DFT results

According to r²SCAN, InNi6Sb in Pmm2 has a spectral width of the hyperbolic regime of 0.00 eV and a mean imaginary dielectric constant ε₂ due to interband transitions at wavelengths of 800 to 2500 nm of 40. At the r²SCAN level, Au5Ca6 in Immm shows a spectral width of the hyperbolic regime of 0.00 eV and a mean imaginary dielectric constant ε₂ due to interband transitions at wavelengths of 800 to 2500 nm of 35. At the r²SCAN level, Zn5MgCa6 in Cmmm shows a spectral width of the hyperbolic regime of 0.00 eV and a mean imaginary dielectric constant ε₂ due to interband transitions at wavelengths of 800 to 2500 nm of 12. At the r²SCAN level, Sn2AuLa5 in Pbam shows a spectral width of the hyperbolic regime of 0.00 eV and a mean imaginary dielectric constant ε₂ due to interband transitions at wavelengths of 800 to 2500 nm of 36. According to r²SCAN, ordered Sr0.5Ca2.5Zn2 in P4/mmm has a spectral width of the hyperbolic regime of 0.00 eV and a mean imaginary dielectric constant ε₂ due to interband transitions at wavelengths of 800 to 2500 nm of 18. According to r²SCAN, Pd5Bi2Se2 in C2/m has a spectral width of the hyperbolic regime of 0.00 eV and a mean imaginary dielectric constant ε₂ due to interband transitions at wavelengths of 800 to 2500 nm of 34. At the r²SCAN level, Pt2PdSr6 in P-31m shows a spectral width of the hyperbolic regime of 0.00 eV and a mean imaginary dielectric constant ε₂ due to interband transitions at wavelengths of 800 to 2500 nm of 24. According to r²SCAN, Cu2Ge in P-62m has a spectral width of the hyperbolic regime of 0.00 eV and a mean imaginary dielectric constant ε₂ due to interband transitions at wavelengths of 800 to 2500 nm of 44. At the r²SCAN level, CdNiTh in Cmcm shows a spectral width of the hyperbolic regime of 0.00 eV and a mean imaginary dielectric constant ε₂ due to interband transitions at wavelengths of 800 to 2500 nm of 40. According to r²SCAN, Sn3Rh4Y2 in Cmce has a spectral width of the hyperbolic regime of 0.00 eV and a mean imaginary dielectric constant ε₂ due to interband transitions at wavelengths of 800 to 2500 nm of 39. According to r²SCAN, CuRhZr in Cmcm has a spectral width of the hyperbolic regime of 0.00 eV and a mean imaginary dielectric constant ε₂ due to interband transitions at wavelengths of 800 to 2500 nm of 39. At the r²SCAN level, Pt2Pd6Nb in C2/m shows a spectral width of the hyperbolic regime of 0.00 eV and a mean imaginary dielectric constant ε₂ due to interband transitions at wavelengths of 800 to 2500 nm of 61. At the r²SCAN level, InAuMg in P-62m shows a spectral width of the hyperbolic regime of 0.00 eV and a mean imaginary dielectric constant ε₂ due to interband transitions at wavelengths of 800 to 2500 nm of 53. According to r²SCAN, La2Ru3Ir in R-3m has a spectral width of the hyperbolic regime of 0.00 eV and a mean imaginary dielectric constant ε₂ due to interband transitions at wavelengths of 800 to 2500 nm of 70. According to r²SCAN, ordered LaGa3.5Al0.5 in P-4m2 has a spectral width of the hyperbolic regime of 0.00 eV and a mean imaginary dielectric constant ε₂ due to interband transitions at wavelengths of 800 to 2500 nm of 53. According to r²SCAN, SrAuGa2Ge in Imm2 has a spectral width of the hyperbolic regime of 0.00 eV and a mean imaginary dielectric constant ε₂ due to interband transitions at wavelengths of 800 to 2500 nm of 48.